| crystal | space group | case | theory | phonon frequency below which 50% of the heat is carried [cm-1] | phonon frequency below which 90% of the heat is carried [cm-1] |
|---|---|---|---|---|---|
| Bi2WO6 | Pca21 | at 300 K | r2SCAN meta-GGA | 61 | 428 |
| Li$_2$CdSiO$_4$ | No. 62 | T/K = 600 | r2SCAN meta-GGA | 52 | 193 |
| vacancy-ordered double perovskite Cs$_2$PtI$_6$ | - | T/K = 300 | r²SCAN+rVV10 | 19 | 49 |
| Ni$_3$PdO$_6$ | No. 146 | T/K = 300 | r²SCAN+U | 88 | 173 |
| CaMg$_4$S$_5$ | No. 12 | T/K = 300 | r2SCAN meta-GGA | 105 | 239 |
| Er3Cu3Sb4 | I-43d | at 600 K | r2SCAN meta-GGA | 31 | 107 |
| Ru$_2$O$_5$ | No. 12 | T/K = 600 | r2SCAN meta-GGA | 75 | 216 |
| In$_3$AsTe$_3$ | No. 8 | T/K = 600 | r²SCAN+rVV10 | 33 | 60 |
| ZnBeTe$_2$ | No. 115 | T/K = 300 | r²SCAN+rVV10 | 48 | 92 |
| Cd4Be3Si3O12S | P-43n | at 300 K | r2SCAN meta-GGA | 41 | 131 |
| ZnGeF6 | R-3 | at 600 K | r2SCAN meta-GGA | 63 | 175 |
| SrCaFe$_2$As$_2$F$_2$ | No. 99 | T/K = 300 | r2SCAN meta-GGA | 65 | 201 |
| Dy3S2Cl5 | Pnma | at 300 K | r2SCAN meta-GGA | 38 | 122 |
| MgRu$_2$O$_6$ | No. 162 | T/K = 300 | r2SCAN meta-GGA | 84 | 231 |
| BaSeS$_2$ | No. 113 | T/K = 300 | r²SCAN+rVV10 | 42 | 85 |
| RbErO2 | R-3m | at 600 K | r2SCAN meta-GGA | 83 | 164 |